When an O atom (bonded to 4 In at 2.20 to 2.38 Å) in am-In2O3 (quenched, defect-free, sample ID 6) is calculated with r²SCAN with semicore states (remark: such values missed their lab check; a learned potential made the glass), the electric quadrupole coupling constant C_Q of the O-17 nucleus is -1.92 MHz.

We ran r²SCAN-D4/SMD//B3LYP-D4 with no outer waters on the aqueous conversion of [TaO(OH)3(H2O)2] and C6H15NO3 into [Ta(C6H12NO3)(OH)2] with elimination of 4 H2O (ligand, in any protonation state: triethanolamine) (remark: not checked against measurements, and ωB97M-V/SMD's mean absolute error on binding constants is 9.3 log units) and found that its log10(Keq) at T = 25 °C is 14.4.